First-principles data

Formula & Symmetry & System & Functional & Remark & Result \\
\hline
monoclinic Co2Pt2NiAl(010) & C2/m & film thickness 7.4 Å & DFT-PBEsol & - & work function 5.02 eV \\
monoclinic OsRh4 & C2/m & - & SevenNet-0 (machine-learned potential) & - & volume 14.4 Å³ per atom \\
cubic TiRhCu4 & F-43m & neutral point defect Ti_Rh, supercell size: 24 atoms & DFT-r2SCAN & - & density of states within about 0.4 eV of the Fermi level 0.748 states/eV per atom \\
monoclinic CoPd3Si4 & Pm & point defect Au_Co, 1-in-4 replacement & DFT-PBEsol & - & density of states within about 0.4 eV of the Fermi level 0.279 states/eV per atom \\
orthorhombic Nb4Ag3AuIn4 & Imm2 & - & DFT-PBEsol & - & theoretical band gap 0.00 eV \\
tetragonal CrPt6Au & P4/mmm & point defect Ni_Au, 1-in-4 replacement & DFT-r2SCAN & - & substitution energy -0.38 eV \\
monoclinic LiMgCl2Br(001) & P21/m & film thickness 9.0 Å & DFT-r2SCAN & - & ionization potential 8.12 eV \\
monoclinic In5CP2N2 & C2/m & - & vdW-DF-cx & - & density of states within about 0.4 eV of the Fermi level 0.433 states/eV per atom \\
hexagonal MgLaSn & P63/mmc & neutral point defect Sn_Mg, 36-atom supercell, elemental reference states & DFT-HSE06 & doubtful: it includes the strain energy of another functional's geometry & formation energy 0.20 eV \\
scheelite-type cesium pertechnetate & - & - & DFT-HSE06 & - & lattice constant a 6.093 Å; lattice constant c 14.21 Å; density 3.711 g/cm³; mean distance to the nearest neighbour 1.939 Å; shortest distance between two atoms 1.694 Å \\
Sc2Pd5Al & Pbam & neutral Pd vacancy (next to 2 Al, 6 Pd and 4 Sc), 32-atom cell & DFT-r2SCAN & - & density of states within about 0.4 eV of the Fermi level 0.461 states/eV per atom \\
monoclinic Ga4Al4As7Sb & Cm & point defect Si_Al (site 4 of 4), 1-in-8 replacement & SevenNet-l3i5 (machine-learned potential) & - & substitution energy 1.23 eV \\
tetragonal tungsten trioxide & P-421m & point defect Al_W, 1-in-8 replacement & r²SCAN+rVV10 & - & net spin moment of the cell 3 μB; largest spin moment on one atom 1.150 μB \\
orthorhombic SrRu2Ge2(001) & Fddd & film thickness 9.7 Å & PBEsol+DMFT & - & largest lasting moment of a d shell in the paramagnet 0.442 μB; largest instantaneous moment of a d shell 1.510 μB; mass enhancement of the quasiparticles 1.383 \\
tetragonal Sr2AgCuO4 & P4/mmm & - & SevenNet-0 (machine-learned potential) & - & elastic constant C44 29.31 GPa; Poisson's ratio (Hill average) 0.282; longitudinal speed of sound in a polycrystal 4.984 km/s; transverse speed of sound in a polycrystal 2.746 km/s; elastic Debye temperature 373.7 K \\
monoclinic Mg6Cd15Sb2Te19 & Cm & near configuration & r²SCAN+D3(BJ) & - & theoretical gap between filled and empty levels 0.945 eV \\
MnPd4Cu4 & - & thin film exposing the (110) face, about 11 Å thick, orientation given in the ordered crystal's axes, with gold in place of the outermost copper & DFT-r2SCAN & - & density of states within about 0.2 eV of the Fermi level 0.376 states/eV per atom; spin polarisation near the Fermi level -4.78 %; largest spin moment on one atom 4.134 μB \\
tetragonal LiZn2GaSe4 & I-42m & - & DFT-PBEsol & - & lattice constant a 5.714 Å; lattice constant c 11.13 Å; density 4.784 g/cm³; mean distance to the nearest neighbour 2.439 Å; mean distance from Zn to its 4 nearest neighbours 2.447 Å \\
ScBiO4 & Cmmm & - & DFT-PBEsol & - & bulk modulus 159 GPa \\
monoclinic NbW4S8Se2 & Cm & two-dimensional (2D) nanosheet, 2-layer-thick film & rVV10 & - & work function 5.72 eV \\
orthorhombic V4NiGa(010) & Cmmm & film thickness 12.4 Å & DFT-PBEsol & - & surface energy 3.54 J/m² \\
zincblende gallium phosphide & F-43m & point defect Se_Ga, 3.7% Se doping & DFT-r2SCAN & - & lattice constant a 5.469 Å; mean distance from the doped site to its 4 nearest neighbours 2.544 Å; change in volume per atom 0.962 % \\
Sr4Pd8In3Ga & Fmm2 & - & DFT-PBEsol & - & density of states within about 0.4 eV of the Fermi level 0.381 states/eV per atom; energy of mixing from SrPd2In and SrPd2Ga in the Pmmn structure 2.254 meV/atom \\
tetragonal Zr4VN4(101) & I4/m & film thickness 7.6 Å & DFT-r2SCAN & - & surface energy 2.35 J/m² \\